Calculated properties

| Crystal | Space group | System | Method | Remark | Result |
|---|---|---|---|---|---|
| MgO | Fm-3m | B on Mg's site next to F on O's site, charge 0 | r2SCAN | such values missed their lab check, which had only other elements | initial-state E_B(defective) − E_B(pristine) for Mg 2p, averaged over 2 atoms 2.3 Å from the defect center 0.41 eV; initial-state E_B(defective) − E_B(pristine) for Mg 2p, averaged over 2 atoms 2.5 Å from the defect center 0.06 eV; initial-state ΔBE(Mg 2p) vs. defect-free crystal (single atom at r = 3.2 Å from defect center) 0.23 eV; initial-state ΔBE(Mg 2p) vs. defect-free crystal (single atom at r = 3.4 Å from defect center) -0.06 eV; initial-state ΔBE(Mg 2p) vs. defect-free crystal (single atom at r = 4.2 Å from defect center) 0.39 eV |
| Zn-doped polar orthorhombic Hf0.5Zr0.5O2 (Pca2₁) with Zn on 3.12% of cation sites and charge-compensating vacancies on 1.56% of O sites | - | (001) film, ε_xx = ε_yy = -2%, single SQS cell (Zr16Hf15ZnO63), lowest unconstrained switching pathway found, 32 f.u. switched | HSE06 on r2SCAN+rVV10 geometries | - | calculated E_g (at the transition state) 5.27 eV |
| amorphous oxide with a metal composition of In:Ga:Zn = 3:1:2 | - | O atom (bonded to 3 In and 1 Ga; 2.83 Å from the defect) at an O vacancy holding two H (charge 0; as two H on metals; the missing O was bonded to 1 In and 2 Zn; nearest metals Zn at 2.0 Å, In at 2.0 Å, Zn at 2.3 Å, In at 3.2 Å and Ga at 3.5 Å) | r2SCAN | such values missed their lab check; a learned potential made the glass | oxygen-17 quadrupolar coupling C_Q 2.99 MHz; quadrupolar asymmetry 0.52 |
| α-quartz SiO2 | P3221 | N on O's site next to interstitial Na, charge +1, spin 1/2, about C1 symmetry, nucleus: Na with 5 O at 2.16 to 2.53 Å and 1 N at 2.43 Å, part of the defect, 2.43 Å from the atom with the most spin | DD-PBE0 on HSE06 geometries | the isotropic part lacks core polarization | a_iso(²³Na) -4.82 MHz; anisotropic HFCC b for Na-23 (A_parallel = a + 2b) 0.70 MHz |
| the third transition state in the aqueous cleavage of the Si-N bond of SiF3-N(SiH3)2 (a cluster model of silicon nitride) by H3PO4 | - | 4 further explicit waters, etchant at 1 mol/L, associative path; at this point: Si-N breaks | ωB97M-V/SMD//B3LYP-D4 | - | Wiberg bond index of the Si–N bond to the leaving group 0.21; net atomic charge of the silicon centre from intrinsic atomic orbitals 2.07 e; leaving N atom charge (IAO) -1.14 e |
| gaseous Ru(dmbd)(CO)2 | - | name: dicarbonyl(2,3-dimethylbutadiene)ruthenium | G0W0@ωB97X-D3(BJ)//ωB97X-D3(BJ) | not checked against measurements | vertical ionization energy from occupied level 1 (counted from the HOMO, degenerate levels as one) 7.9 eV; vertical ionization energy from occupied level 2 (counted from the HOMO, degenerate levels as one) 8.5 eV; vertical ionization energy from occupied level 3 (counted from the HOMO, degenerate levels as one) 8.8 eV; vertical ionization energy from occupied level 4 (counted from the HOMO, degenerate levels as one) 9.9 eV; vertical ionization energy from occupied level 5 (counted from the HOMO, degenerate levels as one) 11.0 eV; vertical ionization energy from occupied level 6 (counted from the HOMO, degenerate levels as one) 12.7 eV |
| clean Pd(111) | - | ordered monolayer of the phosphonic acid C8H19O3P (R-PO(OH)2 → RPO3H* + ½ H2, R = octyl), molecular coverage 5.09 nm⁻², 1 per periodic cell | optB88-vdW on rev-vdW-DF2 geometries | not checked against measurements; r2SCAN+rVV10's magnetism here may be an artefact; noisy by about 0.05 eV | φ (uncoated substrate) 5.59 eV |
| P at the bcc Mo Σ11 (113)[1-10] symmetric tilt boundary | - | solute in its most stable interstitial site, area per solute 0.99 nm² | r2SCAN | this method missed its lab check | impurity segregation energy with respect to the substitutional position in bulk Mo (negative = attractive) -1.89 eV |
| Ni(CO)* → Ni* + CO* on the Al/Ni-terminated NiAl(110) surface with 4.3 Al(CH3) nm⁻² preadsorbed | - | periodic surface cell of 0.94 square nanometres | harmonic transition-state theory on RPBE//rev-vdW-DF2 | the barrier may be too high, as the path starts above the reactants' lowest state | log₁₀ of the forward rate constant k_f (s⁻¹) at 200 °C -7.0; log₁₀ of the forward rate constant k_f (s⁻¹) at 300 °C -3.5; log₁₀ of the forward rate constant k_f (s⁻¹) at 400 °C -1.1; log10 of the reverse rate coefficient in s⁻¹ per surface site at 300 °C, for unit coverages of the reacting species 1.5 |
| protolytic elimination of H2 from SiHI2N(CH3)2 + HI to form SiI3N(CH3)2 in the gas phase | - | - | r2SCAN-D4//ωB97X-D3(BJ) | the same calculation in ωB97M-V missed its lab check on activation energies | singlet TS enthalpy relative to isolated reactants (T = 298 K) 125.2 kJ/mol |
| reaction Mo((CH3)3CN)2(N(CH3)2)2* + H* → Mo((CH3)3CN)2(N(CH3)2)* + HN(CH3)2* on Si-terminated Mo5Si3(110) | - | - | RPBE//rev-vdW-DF2 | this method puts whole depositions too far uphill | reaction energy at infinite separation of the adsorbed species 0.14 eV |
| V2N (divanadium nitride) | P-31m, #162 | iron impurity atoms dissolved, Δμ_i ≤ 0 and vacancy E_f ≥ 0 as the only bounds on the rich limits, no limits from other compounds | optB86b-vdW on r2SCAN geometries | not checked against measurements | equilibrium interstitial diffusion activation energy Q in the V-rich limit, measured from its lowest-energy site 3.13 eV; equilibrium interstitial diffusion activation energy Q in the N-rich limit, measured from its lowest-energy site 4.77 eV |
| (2×1)-reconstructed Si(100) surface with one Si–OH and one Si–H per dimer, all Si–OH on the same side of the row | - | N atom (in C12H31MoN4; bonded to 2 C and Mo; accepting an H bond from O) of reacted Mo(NtBu)2(NMe2)2 (turned into C12H31MoN4 (with H from the slab, on O)), adsorbed at a surface density of 0.42 × 10¹⁴ per cm² | HSE06 ΔSCF on r2SCAN+rVV10 geometries | not checked against measurements; the surface is metastable, as it has a lower form; other products may be lower | ΔBE(N 1s) relative to N bonded to 2 C and Mo in vapor-phase Mo(NtBu)2(NMe2)2 -0.77 eV |
| β-Si3N4(0001) surface with 6.0 OH groups and 6.0 NH groups per nm² | - | etch step (*N)SiF3 + HF(g) → *NH + SiF4(g) (HF breaking the last Si-N back bond, with a neighbouring group of the surface as the proton's relay; once the site has reacted with 2 HF), lateral cell size: 1.50 nm² | rev-vdW-DF2//r2SCAN+rVV10 | r2SCAN+rVV10 missed its lab check on barriers; a lower path may exist; the surface is metastable, as it has a lower form | activation energy from the adsorbed state 1.88 eV; ΔE_TS vs. isolated reactants 1.27 eV; E_a,rev (from adsorbed products) 2.12 eV |
| germanium vacancy close to the Ge(001)/HfO2 interface | - | 0.5 Å into the Ge from interface 1, the upper (001) face of Ge against HfO2, at a site bonded to 2 Ge + 2 O, Fermi level at the VBM of Ge, against Ge | r2SCAN | one site in one model; includes a wider rearrangement of the stack; not converged with the cell's size; not checked against measurements | ΔH_f (q = -2) 1.44 eV; ΔH_f (q = -3) 2.01 eV; ΔH_f (q = -4) 2.82 eV |
| near-interface trivalent silicon (two Si back bonds, one O back bond), HfSiO4 on Si(001) | - | 0.7 Å into the Si from interface 1, the upper (001) face of Si against HfSiO4, total charge 0, reaction: Si• + H2O → Si-OH + H | LC-ωPBE | one path at one site in one model; the start was held apart, and is no minimum; the released atom ends up bonded, not free; the path dips below its start; not checked against measurements | energy of the reaction-path starting point relative to the neutral dangling bond and H2O at infinite separation 0.60 eV |
| 180° domain wall on the (11-20) plane in wurtzite Al0.750Lu0.250N | - | armchair domain wall, single random-alloy snapshot (240 sites) | HSE06 on r2SCAN+rVV10 geometries | not checked against measurements | domain wall energy 250 mJ/m²; average barrier to domain-wall displacement by one step with the wall constrained to stay planar 195 mJ/m² |
| V_O+H near the SiO2/relaxed Si0.5Ge0.5(001) interface | - | in the amorphous SiO2, 0.0 Å away from interface 1 | TASK | one site in one model; one charge is only metastable; the same calculation in HSE06 missed its lab check | E(0/-1) − E_V, with E_V of Si0.5Ge0.5 -0.08 eV |
| TiO2 rutile with mixed substitutional and interstitial B doping (3 Ti-site B and 1 B_i per 12 f.u.) | - | lowest-energy configuration found, relaxed to zero stress, space group P1, ideal rutile axes with a ≤ b, single domain at 0 K and constant strain | LDA | the same calculation in r2SCAN+rVV10 missed its lab check; the rutile cell is partly reconstructed; the rutile cell can't hold a distortion that may lower it; the cell is polar, so this may be a frozen ferroelectric's response; undoped rutile TiO2 comes out much too soft | effective k value along a over ±1 MV/cm 52.1; change in a-axis polarization from 0 to 1 MV/cm for the field polarity with the smaller response 4.35 μC/cm²; energy-storage density W at E = 1 MV/cm (E ∥ a, stiffer sense) 2.15 J/cm³; induced polarization along the a axis at 1 MV/cm for the softer field polarity 4.71 μC/cm²; energy stored per unit volume at 1 MV/cm along a, in the more easily polarised sense 2.37 J/cm³ |
| cubic Y2O3 | Ia-3 | Al on Y's site, charge +2, spin 1, on the Y site with 6 O at a mean 2.28 Å, about C2 symmetry, nucleus: Y with 6 O at 2.24 to 2.37 Å, 4.96 Å from the atom with the most spin, mean of 2 alike | HSE06 | the isotropic part lacks core polarization | smallest-magnitude principal value of the ⁸⁹Y hyperfine tensor 0.04 MHz; ⁸⁹Y principal hyperfine coupling constant (intermediate in magnitude) 0.05 MHz; largest-magnitude principal value of the ⁸⁹Y hyperfine tensor -0.94 MHz |
| SiO2-capped Si0.75Ge0.25(001) pseudomorphically strained to silicon | - | O atom (bonded to 2 Si at 1.62 to 1.63 Å with an angle of 147°; 2.3 Å from the defect's centre; 4.5 Å into the amorphous SiO2 from the interface) at an O vacancy (charge 0; 5.6 Å into the amorphous SiO2 from the interface) in a stack | HSE06 ΔSCF | atoms' shifts narrowly missed their lab check; one small model of the interface; the alloy is an ordered stand-in | O 1s core-level shift relative to the same atom in the defect-free structure -0.08 eV |
| amorphous In-Ga oxide (In:Ga = 1:1) | - | In atom (bonded to 5 O and 1 H; to 5 O without the defect; 2.02 Å from the defect) at interstitial H (charge -1; as H on metal; nearest metals In at 1.8 Å, In at 2.0 Å, Ga at 3.1 Å, Ga at 3.5 Å and Ga at 3.7 Å) | HSE06 on r2SCAN geometries | such values missed their lab check, which had only other elements; a learned potential made the glass; usually not the lowest form at this charge | QCC C_Q for In-115 236 MHz |
| amorphous oxide of In and Zn in the atomic ratio 1:5 | - | Zn atom (neighbours O at 1.96, 1.97 and 1.97 Å; H at 1.63 Å; nearest metal Zn at 2.86 Å; 1.63 Å from the defect) at interstitial H (charge -1; as H on metal; nearest metals Zn at 1.6 Å, In at 1.9 Å, Zn at 2.2 Å, Zn at 3.1 Å and In at 3.2 Å) | r2SCAN ΔSCF | not checked against measurements; a learned potential made the glass; usually not the lowest form at this charge; includes a lasting rearrangement of the glass; without the cell's charged background, about 0.2 eV higher per unit of positive charge | Zn 2p chemical shift in binding energy, referenced to the average of all Zn sites in the defect-free film 0.40 eV |
| amorphous oxide with a metal composition of In:Ga:Zn = 5:1:3 | - | O atom (neighbours In at 2.02 Å (which has 4 O), In at 2.17 Å (6 O), In at 2.18 Å (6 O); 3.15 Å from the defect) at an O vacancy with one H 2.3 Å away (charge 0; as H on metal; the missing O was bonded to 3 In and 1 Zn; the metals nearest to the vacant site are In at 1.9 Å, In at 2.0 Å, In at 2.7 Å, Zn at 2.7 Å and In at 3.4 Å) | HSE06 on r2SCAN geometries | not checked against measurements; a learned potential made the glass; the structure isn't a minimum in HSE06; this form is never the stable one in HSE06 | ¹⁷O a_iso -39.6 MHz; ¹⁷O hyperfine principal value (smallest in magnitude) -27.1 MHz; principal ¹⁷O hyperfine coupling constant of intermediate magnitude -27.9 MHz; principal ¹⁷O HFCC (largest in magnitude) -63.9 MHz |
| orthorhombic perovskite lead(II) zirconate | Pbam, #55 | Ge-for-Pb substitution, site 4g, CN = 4 (O), d_avg = 2.50 Å | HSE06 | - | most positive thermodynamically stable charge state 2 e |
| reaction CO* → C* + O* on Al/Co-terminated CoAl(110) precovered with 6.6 AlCl per nm² | - | periodic surface cell of 0.91 square nanometres | rev-vdW-DF2 | not checked against measurements | reaction energy at infinite separation of the adsorbed species 0.54 eV |
| monoclinic hafnium(IV) oxide | P2_1/c, #14 | Sn-for-Hf substitution neighboring an Y-for-Hf substitution, charge +1, spin 1, about C1 symmetry, nucleus: O with 3 Hf at 2.03 to 2.16 Å, 2.76 Å from the atom with the most spin | HSE06 | - | smallest-magnitude principal value of the ¹⁷O hyperfine tensor 0.45 MHz; ¹⁷O principal hyperfine coupling constant (middle by magnitude) 0.62 MHz; ¹⁷O A-tensor eigenvalue of largest magnitude -14.1 MHz; core-polarization contribution to the ¹⁷O isotropic hyperfine coupling constant 4.09 MHz |
| 4H-SiC | P63mc | Y on Si's site, on the quasi-cubic site of Si, net spin 1 μB at charge 0 and 0 μB at charge -1 | HSE06 | - | ΔQ in the one-dimensional configuration coordinate diagram (0/-1) 1.62 amu^½ Å; ΔR_max between charge states 0 and -1 0.15 Å |
| α-beryllium monoxide | - | diffusion of interstitial Ar, path: the lowest for long-range travel, charge 0 | r2SCAN | a rival form or path lies close; not checked against measurements | lowest principal value of the elastic dipole difference, saddle point minus orientation-averaged ground state (positive = expansive) -23.2 eV; intermediate principal component of the activation elastic dipole, saddle point minus orientation-averaged ground state (positive if it expands the crystal) 1.0 eV; ΔP_max, largest principal elastic dipole of the transition state after subtracting the orientation-averaged ground-state dipole (positive for dilatation of the crystal) 19.3 eV |
| gaseous TeBr3 | - | name: tellurium tribromide | binary-encounter-Bethe (BEB) theory on Hartree-Fock orbitals with an ωB97M-V threshold | this method missed its lab check | total electron ionization (EI) cross-section maximum 16.3 Å² |
| zincblende gallium monophosphide | F-43m, #216 | Hg-for-Ga substitution, charge 0, spin 1/2, about Cs symmetry, nucleus: Hg with 4 P at 2.47 to 2.54 Å, part of the defect, 2.54 Å from the atom with the most spin | DD-PBE0 on HSE06 geometries | probably depends on the cell's size; sensitive to the k-mesh; the isotropic part lacks core polarization | ¹⁹⁹Hg isotropic hyperfine coupling constant A_iso -259 MHz; anisotropic ¹⁹⁹Hg hyperfine constant b (A∥ = a + 2b) 51.9 MHz |
| cleavage of the Si–C bond in SiF3-CH3, a molecular model of low-k organosilicate glass, by the F⁻ ion in water | - | explicit solvation by 6 further H2O, 1 mol dm⁻³ etchant, by an associative mechanism | ωB97M-V/SMD//B3LYP-D4 | this method missed its lab check | Gibbs free energy of the reactant complex relative to the separated reactants at 25 °C 16.4 kJ/mol; relative free energy ΔG of the adduct IM1 at 25 °C (separated reactants taken as zero) -9.5 kJ/mol; Gibbs free energy of the second intermediate (adduct) relative to the separated reactants at 25 °C 4.1 kJ/mol; ΔG_TS3 (relative to separated reactants, Si-C breaking, H transfer, T = 25 °C) 113.8 kJ/mol; ΔG_PC relative to isolated reactants (T = 25 °C) -107.4 kJ/mol |